AgZnInTe3 in Cc, (101) surface by r2SCAN+rVV10 => E_surf 0.4 J m⁻²
CsCl-type LuMg, (110) surface by DFT-r2SCAN => E_surf 1.1 J m⁻²
Mg3In2S6 in R3, (02-21) surface by r2SCAN+rVV10 => E_surf 0.7 J m⁻²
dimorphite (As4S3), (011) surface by r2SCAN+rVV10 (remark: perhaps lowered by a distortion) => E_surf 0.2 J m⁻²